Calculated properties

SiO2(101) (α-cristobalite, 4.9 single silanols/nm²), band of the Si-O stretch of OH bonded to Si (mixed with the bend of OH bonded to Si; motion of the slab's own bonds; the lower in wavenumber of 2 such; 2 modes per cell) at the reacting site before the step O-SiMe3* + SiH2(NEt2)2 → O-SiH2(NEt2)* + SiMe3(NEt2) (earlier: SiMe3(NMe2) binds at O-H and loses NMe2 as HNMe2), cell area 1.6 nm²
functional: rev-vdW-DF2
remark: such values missed their lab check in r2SCAN+rVV10
intensity-weighted harmonic frequency ΣI_iω_i/ΣI_i: 876 cm^-1

substitutional defect Pt_S in an unsupported 1T-HfS2 sheet one monolayer thick
functional: r2SCAN+rVV10
remark: the same atoms are lower as another defect; an unsure charge correction; such values missed their lab check
trap level E_t − E_v (+2/0): -0.28 eV
trap depth E_c − E_t (+2/0): 1.91 eV
absolute (+2/0) transition level (vacuum level = 0): -6.99 eV

reaction HfCpCl2* → HfCl2* + (Cp)* on Hf/N-terminated HfN(100)
functional: rev-vdW-DF2
remark: this method missed its lab check; a much lower path may exist; DFT didn't follow the whole path
activation energy from the adsorbed reactant: 1.34 eV

bare TiN(100) surface, C atom (bonded to 3 H and N; one of 4 alike) of intact adsorbed Hf(NEtMe)4, 0.56 nm⁻² coverage
functional: PBEsol ΔSCF on r2SCAN+rVV10 geometries
remark: its lab check passed, but had no case like this; the hole is probably overscreened in this small cell
C 1s core-level binding energy (CLBE, Fermi-level reference, aligned to one measured peak): 286.36 eV

short-circuited Cr/PbTiO3/Cr heterostructure (tetragonal P4mm film, all layers (001)-oriented), 16 cation planes thick, ending in TiO2 below and PbO above, bcc Cr strained to fit the film, abrupt single-domain model, at the bottom electrode
functional: PBEsol with a finer k-mesh on r2SCAN+rVV10 geometries
remark: the same calculation in r2SCAN+rVV10 missed its lab check; carriers spilled into the film in r2SCAN+rVV10, so barriers and fields reflect a pinned band edge, not the interface; sensitive to the k-mesh; includes any change in the interface's bonding
change in electron barrier height on polarisation reversal (pointing away from the electrode minus towards it): 0.47 eV

monoclinic HfO2 (P2_1/c, #14), vacancy–S complex (V_O–S_O), at O sites with 3 Hf neighbors (average 2.08 Å) and 3 Hf neighbors (average 2.08 Å), spin moment 1 μB in the +3 charge state and 0 μB in the +2 charge state, with the +2 charge state in a metastable structure
functional: HISS
remark: it has rearranged away from the named sites; one charge is never the lowest (negative U); the host also self-traps holes; such barriers missed their lab check, and real ones can be far lower
hole capture barrier E_b (classical, CCD, initial charge state q = +2): 0.06 eV
ΔE_b for h⁺ capture (Marcus), initial charge state +2: 0.02 eV

Si0.5Ge0.5(100) with each dimer bearing OH at its Si end and H at its Ge end, on alternating sides from dimer to dimer along the row, band of the rock of CH3 bonded to N (the 2nd highest in wavenumber of 3 such; 3 modes per cell) at the reacting site after the step O-H* + Hf(NMe2)4 → O-Hf(NMe2)3* + HNMe2, cell area 1.2 nm²
functional: r2SCAN+rVV10
remark: one random arrangement of the alloy; the product may have lower forms
min. harmonic freq. in the band: 1146 cm^-1
highest harmonic frequency in the band: 1151 cm^-1

aqueous-phase reaction between NH2OH and GeH(OH)(GeH3)2 forming GeH(OH)(GeH3)(ONH2) and GeH4, un-ionized molecules at 1 M in pure water, without explicit solvation
functional: PBE0-D3(BJ)/SMD//B3LYP-D4
remark: checked against only a few measurements
Gibbs free energy of reaction at 25 °C: 4.4 kJ/mol

gas-phase ligand exchange GeH4 + Al(N(CH3)2)3 → GeH3N(CH3)2 + AlH(N(CH3)2)2
functional: ωB97M-V//ωB97X-D3(BJ)
remark: not checked against measurements; the saddle lies below the separated products
Δ‡H at 298 K (singlet PES, referenced to separated reactants): 51.3 kJ/mol

the gas-phase ligand exchange Ni(tmeda)Cl2 + SiH(CH3)3 → NiH(tmeda)Cl + SiCl(CH3)3, tmeda: tetramethylethylenediamine
functional: ωB97M-V//ωB97X-D3(BJ)
remark: not checked against measurements
activation enthalpy ΔH‡ at 298 K for the triplet pathway from isolated reactants: 81.1 kJ/mol

wurtzite GaN (P63mc), Mn on Ga's site next to Si on Ga's site, charge 0, Cs symmetry
functional: PBEsol at r2SCAN's lattice
mean Si–N distance (defect Si to 4 N neighbours): 1.784 Å

Ge (Fd-3m, #227), Ag_i at the 30° Shockley partial, Burgers vector 1/6⟨112⟩, line along ⟨110⟩, glide plane (111), core structure: glide set, with its core atoms paired along the line, one defect per 16.1 Å of line
functional: r2SCAN
remark: this method missed its lab check in Si
segregation energy to the dislocation for charge state +1, sign chosen so that positive means attraction: 1.15 eV

MoOCl4 on NH/Mo(321) at a precoverage of 10.8 NH/nm², surface cell area 1.11 nm²
functional: RPBE//rev-vdW-DF2
remark: the same calculation in rev-vdW-DF2 missed its lab check on clean surfaces; the layer rearranges into a higher form than its reference, and a lower one may exist; a pose with a barely broken bond is lower; an adsorbed state may be short-lived
E_ads (negative if bound): -1.64 eV

anatase TiO2:Er,H (1 Er replacing Ti, 1 interstitial H, 16-formula-unit cell), minimum-energy configuration among those sampled, fully optimized, Pm symmetry, axes as in undistorted anatase, ordered a ≤ b
functional: PBEsol
remark: not checked against measurements
unit-cell edge length a: 3.790 Å
unit cell parameter b: 3.793 Å
unit cell parameter c: 9.715 Å
formula-unit volume: 34.92 Å^3
maximum deviation of the cell angles from 90°: 0.4 deg

cristobalite-like GeSe2 (I-42d, #122), Ir atom occupying a Ge lattice site
functional: DD-RSH-CAM
free-to-bound emission linewidth at 300 K (electron capture in charge state 0): 0.31 eV

Hf (hcp) bicrystal with a (30-32) symmetric tilt boundary, rotation axis [1-210]
functional: r2SCAN
remark: not checked against measurements; may depend on the cell's size
Griffith work of fracture to the crystal's plain, relaxed surfaces: 3.21 J/m²

O vacancy near the interface of amorphous SiO2 on rutile SnO2(101), 1.9 Å into the rutile SnO2 from interface 1, total charge +1, reaction: H in the O vacancy → the vacancy + H on a nearby anion
functional: r2SCAN + transition-state theory with a kT/h prefactor
remark: one path at one site in one model; a route with other bond changes is lower; not checked against measurements
log10 of the ZPE-corrected forward rate constant in s⁻¹ at 125 °C: -11.2
log10 of the ZPE-corrected forward rate constant in s⁻¹ at 400 °C: -1.1
log10(k_reverse [s⁻¹]) at 125 °C, incl. ZPE: -12.4
log10(k_reverse [s⁻¹]) at 400 °C, incl. ZPE: -1.8

AlN(10-10) slab whose top Al atoms each carry one NH2 and whose top N atoms each carry one H, reaction N-AlMe2* + H → N-AlMe(CH2)* + H2 (hydrogen abstraction by a radical; following N-H* + AlMe3 → N-AlMe2* + CH4; the grafted Al is bonded to one N and one NH2 of the surface), 0.93 nm² supercell
functional: r2SCAN+rVV10
remark: not checked against measurements
E_ads before reaction (negative = bound): -0.29 eV

amorphous In-Ga oxide (In:Ga = 1:5), O atom (bonded to 3 Ga; 2.36 Å from the defect) at an O vacancy (charge +2; the missing O was bonded to 1 In and 2 Ga; nearest metals In at 1.9 Å, Ga at 2.0 Å, Ga at 2.6 Å, Ga at 2.7 Å and In at 3.3 Å)
functional: LAK on r2SCAN geometries
remark: such values missed their lab check; a learned potential made the glass; includes a lasting rearrangement of the glass
nuclear quadrupole coupling constant C_Q of ¹⁷O: 6.49 MHz

bond cleavage in COOH* to yield CO* and OH* on the Si-terminated HfSi(210) slab (bulk cell with b < c < a)
functional: harmonic transition-state theory on rev-vdW-DF2
remark: this method missed its lab check on barriers
log₁₀ of the forward rate constant k_f (s⁻¹) at 200 °C: 11.1
log₁₀ of the forward rate constant k_f (s⁻¹) at 300 °C: 11.5
log₁₀ of the forward rate constant k_f (s⁻¹) at 400 °C: 11.8
log10 of the site-normalized backward rate constant in s⁻¹ at unit coverages, 300 °C: 0.4

amorphous In-Ga-Zn-O (In:Ga:Zn = 1:4:1), O atom (bonded to 3 Ga at 1.86 to 1.92 Å), pristine structure from quench run 3
functional: r2SCAN with semicore states
remark: such values missed their lab check; a learned potential made the glass
nuclear quadrupole coupling constant C_Q of ¹⁷O: 5.94 MHz

germanium monovacancy near the interface of Al2O3 with the (001) face of germanium, Al2O3 on the upper Ge(001) face, interface 1, 3.3 Å into the Ge, site with 4 Ge bonds, E_F = E_VBM(Ge), μ from Ge
functional: r2SCAN
remark: one site in one model; not converged with the cell's size; not checked against measurements
formation energy, charge state -2: 2.14 eV
formation energy, charge state -3: 2.67 eV
formation energy, charge state -4: 3.45 eV

alpha-Al2O3, vacancy–Ga complex (V_O–Ga_Al), μ_tot(q = +1) = 1 μB, μ_tot(q = 0) = 0 μB
functional: DD-r2SCAN
remark: one charge is never the lowest (negative U); such values missed their lab check
vertical optical emission energy, conduction band to defect, charge +1 before capture: 3.82 eV
vertical photoionization energy for electron emission from charge state 0: 7.66 eV
classical (Franck-Condon) emission energy for radiative hole capture at charge 0: 2.49 eV
vertical photoionization energy for hole emission from charge state +1: 6.33 eV

monoclinic Ga2O3, Li–F complex (Li_Ga–F_O), charge +2, spin 3/2, on the Ga site with 4 O at a mean 1.84 Å and the O site with 4 Ga at a mean 2.01 Å, about Cs symmetry, nucleus: F with 1 Li at 1.79 Å and 1 Ga at 2.10 Å, part of the defect, 3.24 Å from the atom with the most spin
functional: DD-PBE0 on HSE06 geometries
remark: the ground state is unsure
isotropic ¹⁹F hyperfine coupling constant: -4.43 MHz
axial component b of the fluorine-19 hyperfine interaction (A∥ = a_iso + 2b): 1.95 MHz
net unpaired spin inside the atomic Voronoi polyhedron: -0.001 electrons

SiH2CH3 adsorbed on Si-terminated IrSi(011) (axes b < a < c) precovered with 5.1 F per nm², 1.57 nm² cell
functional: rev-vdW-DF2
shortest Si–Ir bond length between adsorbate and surface: 2.38 Å
shortest H–Ir bond length between adsorbate and surface: 1.69 Å
adsorbate C–H bond length: 1.10 Å
adsorbate C–Si bond length: 1.86 Å
d_max(Si-H) within the adsorbate: 1.83 Å

4H-SiC, defect pair of a F interstitial and a vanadium atom occupying a Si lattice site, 4H, q = +2, Si site (4 × C at 1.88–1.89 Å)
functional: r2SCAN
remark: such values missed their lab check
initial-state Si 2p core-level shift (CLS, binding-energy scale) from pristine bulk for one atom in the shell 3.2 Å from the defect center, higher in value of the shell's 2 site classes: 1.05 eV
initial-state Si 2p core-level binding-energy shift relative to the perfect crystal, averaged over 3 atoms 3.3 Å from the defect center: 0.58 eV
C 1s binding energy shift relative to defect-free bulk in the initial-state approximation (single atom 3.6 Å from the defect centre): 0.78 eV
Si 2p binding energy shift relative to defect-free bulk in the initial-state approximation (single atom 5.0 Å from the defect centre): 1.13 eV

a shorted capacitor of tetragonal (P4mm) PbZr0.5Ti0.5O3 (001) between V(001) electrodes, 16 cation planes thick, ending in (Zr,Ti)O2 below and PbO above, ordered alloy, bcc V strained to fit the film, single domain
functional: r2SCAN+rVV10
remark: not checked against measurements; the electrode is strained by up to 5.3%; an interface reacted; carriers spilled into the film in r2SCAN+rVV10, so barriers and fields reflect a pinned band edge, not the interface
top-electrode voltage that equalises the energies of the two polarisation states (to first order): -0.43 V

Al(dmap)I2 adsorbed on Al/Cu-terminated η2-CuAl(001) (axes b < c < a), dmap: 1-dimethylamino-2-propoxide
functional: optB88-vdW//rev-vdW-DF2
remark: the same calculation in rev-vdW-DF2 missed its lab check; some starts fell apart, so it may be short-lived
E_ads (negative if bound): -2.56 eV
formation energy referenced to solid Al and gaseous CH4, H2O, NH3, HI and H2: -2.12 eV

the reactant complex of the gas-phase protolysis WO2Cl2 + (CH3)3CNH2 → WO2((CH3)3CNH)Cl + HCl, singlet
functional: ωB97X-D3(BJ)
S − S(separated reactants) at 298 K and 1 bar: -180.4 J/(mol K)
overall charge on the first reactant's atoms by Hirshfeld (stockholder) partitioning: -0.32 e

third transition state in the aqueous oxidation of the Ge-Ge bond of Ge(OH)F2-GeH3 (a cluster model of germanium) by peracetic acid, 3 further explicit waters, etchant at 1 mol/L, multistep oxidation; at this point: Ge-O forms, O-O breaks and 2 H transfers
functional: ωB97M-V/SMD//B3LYP-D4
IAO charge on the central Ge atom: 1.03 e
charge of the departing Ge atom in the intrinsic atomic orbital basis: 0.82 e
WBI(Ge–O, forming): 0.28

NiGe (Pnma, #62), (001)-oriented surface, MnP structure type, b < a < c setting, 17.4 Å thick slab, 1×1 relaxation cell, cut across an interplanar spacing of 1.00 Å, both faces Ge-terminated, for the Ni atom 1.25 Å beneath the outermost atom
functional: r2SCAN
atomic displacement along the outward surface normal from the bulk-truncated position: 0.00 Å
lateral atomic relaxation from the bulk-truncated position: 0.01 Å
Bader charge: -0.18 e
shortest nickel-germanium distance: 2.312 Å

2×1-reconstructed Si(001), otherwise Cl-terminated, reaction PH2C(CH3)3(g) → PH2* + C(CH3)3* (dissociative adsorption) at the two atoms of one dimer (bare Si and bare Si), 2.36 nm² surface cell
functional: r2SCAN+rVV10
product-state bond length of the newly formed P–Si bond: 2.27 Å
product-state bond length of the newly formed C–Si bond: 1.93 Å